| Crystal | Symmetry | Functional | Calculated band-gap energy [eV] |
|---|---|---|---|
| Fe2(OH)3Cl | Pm | r2SCAN+rVV10 | 0.82 |
| PbSn2F6 | P-1 | DFT (r2SCAN) | 3.81 |